freestanding polar orthorhombic (Pmn2_1) HfO2 (010) slab with 8 cation layers, 3.4 x 5.1 x 3.8 Å reference cell for hkl, uncovered surfaces / r2SCAN+rVV10 (remark: this method missed its lab check; it may have no barrier to the lower form; only metastable) / cation layer 1–2 spacing change vs. bulk (layer 1 at surface, avg. of both sides) 1.0 % / cation layer 2–3 spacing change vs. bulk (layer 1 at surface, avg. of both sides) 2.6 % / cation layer 3–4 spacing change vs. bulk (layer 1 at surface, avg. of both sides) 0.2 % / cation layer 4–5 spacing change vs. bulk (layer 1 at surface, avg. of both sides) 0.1 %
vacuum-separated ZrO2 (001) slab containing 2 cation layers and constructed from the monoclinic structure (space group P21/c), in-plane lattice: relaxed, reference area: as cut, surfaces: bare / r2SCAN+rVV10 (remark: this method missed its lab check; the film left that phase as it relaxed, and what it became depends on the search) / cation layer 1–2 spacing change vs. bulk (layer 1 at surface, avg. of both sides) -7.5 %
Pbcn Hf0.5Zr0.5O2 (101) slab in vacuum (5 cation layers), pristine surface, alternating planes of hafnium and zirconium, indexed using lattice parameters 4.9, 5.7 and 5.2 Å / r2SCAN+rVV10 (remark: this method missed its lab check; it may have no barrier to the lower form; only metastable) / relaxation of the metal-layer spacing d_1,2 compared with the bulk crystal (first layer on the side with the higher vacuum energy level) -29.4 % / relaxation of the metal-layer spacing d_2,3 compared with the bulk crystal (first layer on the side with the higher vacuum energy level) 13.2 % / relaxation of the metal-layer spacing d_3,4 compared with the bulk crystal (first layer on the side with the higher vacuum energy level) 3.2 % / relaxation of the metal-layer spacing d_4,5 compared with the bulk crystal (first layer on the side with the higher vacuum energy level) -13.4 %
freestanding anatase (I41/amd) TiO2 (110) slab with 4 cation layers, without adsorbed species / r2SCAN+rVV10 (remark: this method missed its lab check) / cation layer 1–2 spacing change vs. bulk (layer 1 at surface, avg. of both sides) -51.0 % / cation layer 2–3 spacing change vs. bulk (layer 1 at surface, avg. of both sides) 45.4 %